DFT results

According to r2SCAN+rVV10, monoclinic (P21/c) ZrO$_2$:Si, 6.25% cation substitution, dopants in successive adjacent cation planes perpendicular to the polar phase's c direction (stress-free, Zr30Si2O64 cell) (remark: the monoclinic phase is strongly distorted) has a mean Z* of Si of 3.86 e, a mean Z* of Zr of 5.26 e and a mean Z* of O of -2.58 e.